First-principles data

Zn at the Rh/TaN coincidence phase boundary, (111) plane of Rh against the N-terminated (0001) plane of WC-type TaN, one solute atom per 1.00 nm², matched at 16:13 surface cells, rotated by 13.9°, TaN strained by 1.5% and 1.5%
functional: r2SCAN meta-GGA
remark: not checked against measurements; an idealized interface, with no sites tried inside the TaN; the host has moments that may be an artifact; the fracture surfaces are metastable
free-surface segregation energy from a substitutional site in bulk Rh (negative if bound) (solute on the TaN fracture surface): 0.43 eV

Sn at the Σ5 (001) twist grain boundary in fcc Rh, one solute atom per 0.72 nm²
functional: r2SCAN meta-GGA
remark: not checked against measurements
free-surface segregation energy from a substitutional site in bulk Rh (negative if bound) (solute at its most stable site on either fracture surface): -1.49 eV

Ag at the coincidence interface of Rh(111) with cubic (3C) SiC(111) terminated by Si, one solute atom per 0.75 nm², matched at 4:3 surface cells, rotated by 30°, SiC strained by 0.7% and 0.7%
functional: r2SCAN meta-GGA
remark: not checked against measurements; an idealized interface, with no sites tried inside the SiC; the conductor would break within itself first
free-surface segregation energy from a substitutional site in bulk Rh (negative if bound) (solute on the Rh fracture surface): -1.09 eV